cubic Hf₃CS₃ [I4₁32] was studied in r²SCAN, where its magnetic moment per atom equals 0.00 Bohr magnetons per atom.